Computed values

crystal  space group  method  result
Li5PdCuSi2  P3m1  r²SCAN  density ρ 3.50 g/cc; crystal binding energy relative to isolated atoms 3.17 eV per atom; density of states at the Fermi level 0.34 per eV per atom
cubic Ca-In compound Ca3In  Pm-3m, no. 221  r²SCAN  density ρ 2.96 g/cc; formation energy with respect to competing phases 106 meV per atom; crystal binding energy relative to isolated atoms 2.44 eV per atom; density of states at the Fermi level 0.94 per eV per atom